Crystal; System; Method; Remark; Result
loss of one H atom from adsorbed HCHO to the Rh(111) surface, leaving HCO* and H*, at a PF3 precoverage of 3.0 per nm²; slab area 1.01 × 10⁻¹⁴ cm² per cell; r²SCAN+rVV10//rev-vdW-DF2; "the same calculation in rev-vdW-DF2 missed its lab check on clean surfaces' barriers; any barrier to entering the layer is left out; the slab's lower magnetic state isn't used"; transition-state energy referenced to the vapour-phase reactant -1.31 eV
fluorine-modified germanium (100) (starting surface: clean, p(2×2) asymmetric dimers, amount added: 6.3 atoms/nm²); recoil ejection of F from the surface, fluorine at the very top of the slab, attached through 1 F–Ge bond, recoiling perpendicularly outward, 0 K, 1.28 nm² cell; r2SCAN; Bader's method divides the host's own bonds unreliably; mean partial charge from Bader analysis on the germanium attached to it before momentum transfer 0.66 e